According to r2SCAN+rVV10, the reaction Si-H* + AlMe2(OiPr) → Si-Me* + AlHMe(OiPr) (ligand's swap with surface hydrogen) on (2×1) dimer reconstruction of silicon (100) bearing one chemisorbed hydrogen atom on each dimer atom (lateral cell size 1.18 nm²) has a vibrational zero-point contribution to the energy barrier from the adsorbed state of 0.03 eV, a zero-point energy of the transition state relative to that of the isolated reactants of 0.04 eV, a ZPE correction to the pre-reaction adsorption energy of 0.00 eV and a ZPE(separated products) − ZPE(separated reactants) of 0.00 eV. According to r2SCAN+rVV10, the reaction O-Si(OEt)3* + H → O-Si(OEt)2(OCHMe)* + H2 (hydrogen abstraction by a radical; following O-H* + Si(OEt)4 → O-Si(OEt)3* + EtOH; the grafted Si is bonded to one O of the surface) on α-cristobalite SiO2(101) with 4.9 single silanols per nm² (1.63 nm² cell) has a vibrational zero-point contribution to the energy barrier from the adsorbed state of -0.08 eV, a zero-point energy of the transition state relative to that of the isolated reactants of -0.08 eV and a ZPE(separated products) − ZPE(separated reactants) of -0.13 eV. According to r2SCAN+rVV10, the reaction H* + H* → H2(g) (recombinative desorption) at neighbouring atoms of two dimers in one row (Si-H and Ge-H) on otherwise clean Si0.5Ge0.5(001)-(2×1) strained to the Si lattice constant (−2.0%) (lateral cell area of 2.36 nm²) (remark: one random arrangement of the alloy) has a ΔE_ZPE of activation of -0.10 eV and a ZPE correction to the reaction energy, with separated products as the final state of -0.15 eV.